Calculated properties

adsorbed AlH3(N(CH3)3) on CoAl(110) with mixed Al/Co termination and a precoverage of 6.6 CO per nm², cell cross-section 0.91 nm^2
functional: rev-vdW-DF2
shortest Al–Co bond length between adsorbate and surface: 2.37 Å
shortest bond from adsorbate Al to surface Al: 2.54 Å
shortest H–Co bond length between adsorbate and surface: 1.56 Å
shortest H–Al bond length between adsorbate and surface: 1.95 Å
d(Al–N) in the adsorbate: 2.00 Å
d(C–N) in the adsorbate: 1.49 Å